1. CHCHCHCHC adsorbate on Ru(10-11): RPBE//rev-vdW-DF2 (remark: the same calculation in rev-vdW-DF2 missed its lab check) formation energy with CH$_4$(g) and H$_2$(g) as reference states 5.18 eV
2. SiCl adsorbed on Si-terminated NbSi2(10-12): rev-vdW-DF2 (remark: this method missed its lab check) formation energy taking SiH$_4$(g), HCl(g) and H$_2$(g) as reference states -1.68 eV
3. single N-for-O substitution in amorphous-phase InGaZnO$_4$, at an O site originally bonded to Ga at 2.02 Å, In at 2.11 Å, In at 2.16 Å, In at 2.29 Å, Fermi level at the conduction band minimum, against ½N2 and ½O2: HSE06 (relaxed in HSE06) (remark: a learned potential made the glass; not checked against measurements, and a related check on crystals missed; one site in one model) E^f (q = 0) 5.11 eV, E^f (q = -1) 3.92 eV
4. Ir(CH$_2$CHCH$_2$)(CO)$_2$/IrAl(110) with mixed Al/Ir termination: rev-vdW-DF2 (remark: this method missed its lab check) E$_{form}$ using solid Ir and CH$_4$, H$_2$O and H$_2$ gases as references 4.65 eV